Simulation summary

HSE06 gives As on Ga's site next to Sn on Ga's site in zinc-blende GaAs in F-43m (charge 0, spin 1/2, about Cs symmetry, nucleus: As with 2 Ga at 2.45 Å and 1 Sn at 2.57 Å, 3.24 Å from the atom with the most spin) (remark: the isotropic part lacks core polarization; in a test radical the isotropic part was over 25% off the all-electron value) a ⁷⁵As hyperfine principal component A1 (ordered by increasing magnitude) of 95.6 MHz, an intermediate-magnitude principal value of the ⁷⁵As hyperfine tensor of 95.9 MHz and a principal HFCC A(⁷⁵As), greatest in magnitude of 105 MHz.